Within r2SCAN+rVV10, ordered As$_2$Te$_{0.5}$Se$_{2.5}$ (P2$_1$) is found to have a theoretical band gap of 1.38 eV. Experimentally, As2Te0.5Se2.5 (alloy, amorphous) has an optical gap of 1.13 eV (298 K, photon energy where absorption coefficient is about 8 cm-1, optical transmission).

zinc-doped GaAs containing 5 mol% GaP, with a dopant concentration of 10^16 cm⁻³, after growth in 10^−2 bar of hydrogen at 700 °C and anion share 0.89 followed by annealing at 500 °C was studied in HSE (33% exact exchange) with charged-cell correction, where its acceptor level equals 0.0248 eV.

Within GGA-PBE, the (010) surface of CsBa4Pt5 (Cmcm) is found to have a surface energy of 0.13 J/m2.

Tl2Mg2Te3 (R-3m) was studied in r2SCAN+rVV10, where its density equals 6.63 g/cm³, its energy above competing phases equals 45 meV/atom and its cohesive energy equals 2.95 eV/atom.

Within NEVPT2, MoVAlO$_7$ (P-1) is found to have an energy of Cr³⁺'s ⁴T2 band of 2.14 eV and an energy of Cr³⁺'s ⁴T1(F) band of 3.18 eV.

Within HSE06, ordered Hf$_{0.5}$Zr$_{0.5}$O (P-6) is found to have a theoretical least direct gap of 0.22 eV.

Within r2SCAN+rVV10, the (0001) surface of Li3YSb2 (P-3m1) (another cut) is found to have a surface energy of 0.78 J/m2.

Within GGA-PBE, BeCo$_3$Si$_2$ (P-3m1) is found to have a density of 6.66 g/cm³, an energy above competing phases of 56 meV/atom, a cohesive energy of 5.19 eV/atom and a states at Fermi level of 0.39 per eV per atom.

ZnO$_2$H$_2$ (P2$_1$/c) was studied in r2SCAN+rVV10, where its theoretical band gap equals 2.93 eV.

Within r2SCAN+D4, Sc$_2$CBr$_2$ (R-3m) is found to have an energy of formation of -1.53 eV/atom.

Sc$_2$CCl$_2$ (R3m) was studied in r2SCAN+rVV10, where its energy of formation equals -1.65 eV/atom.

⅔ H + ⅓ Cl on the Si face of 3C-SiC(111) at −1% strain was studied in LDA (remark: counted from the hydrogen-terminated face), where its added surface stress equals -0.139 N/m.

Y$_2$BrF$_5$ (P2$_1$/c) was studied in r2SCAN+rVV10, where its hole self-trapping energy equals 0.91 eV and its depth of the self-trapped hole's level equals 2.49 eV.

The (0001) facet of CuSe (P-3m1) was studied in GGA-PBE, where its surface energy equals 0.02 J/m2.

The (221) facet of Rh$_3$MgH$_4$ (Pm-3m) was studied in r2SCAN+rVV10, where its surface energy equals 1.48 J/m2.

Within GGA-PBE, GaCu$_4$Ir (Cmmm) is found to have a theoretical band gap of 0.00 eV.